First-principles data

| formula | case | functional | remark | result |
|---|---|---|---|---|
| polar orthorhombic (Pca21) HfO2 with Sn on 6.25% of the cation sites | (111) film at 0% biaxial strain, one quasi-random Hf30Sn2O64 cell, uniform polarization reversal with the polar and spacer layers swapping roles | r²SCAN+rVV10 | - | volume per cation site (at the transition state) 34.74 Å³; computed band gap (at the transition state) 4.94 eV |
| charge-compensated Y/Gd co-doped polar orthorhombic ZrO₂ (Pca2_1) with Y on 3.12% and Gd on 3.12% of cation sites and vacancies on 1.56% of O sites | stress-free, one quasi-random Zr30YGdO63 cell, uniform polarization reversal with oxygen crossing the cation planes, through Pbcm | r²SCAN+rVV10 | 4f levels left out | volume per cation site (at the transition state) 33.50 Å³; computed band gap (at the transition state) 3.64 eV |
| Pca2₁ ZrO₂ with 6.25% Sn on the cation sites | (001) film at +2% biaxial strain, one quasi-random Zr30Sn2O64 cell, uniform polarization reversal with the polar and spacer layers swapping roles | r²SCAN+rVV10 | - | volume per cation site (at the transition state) 35.10 Å³; computed band gap (at the transition state) 4.33 eV |
| zb-BeO:Mg with Mg on 4.17% of cation sites | stress-free, one quasi-random Be46Mg2O48 cell | r²SCAN+rVV10 | - | volume per cation site 13.98 Å³ |
| Tm:HfO₂ in the antipolar Pbca phase, 6.25 cation% Tm, with compensating V_O on 1.56% of O sites | stress-free, one quasi-random Hf30Tm2O63 cell | r²SCAN+rVV10 | - | volume per cation site 33.25 Å³ |
| S-substituted zinc blende ZnO (4.17% of anion sites) | stress-free, Zn48O46S2 cell | r²SCAN+rVV10 | - | volume per cation site 23.88 Å³ |
| zinc-blende-type AlN alloyed with Mg and W at cation fractions of 25% and 8.33%, respectively | stress-free, one quasi-random Al32Mg12W4N48 cell | r²SCAN+rVV10 | - | volume per cation site 22.48 Å³ |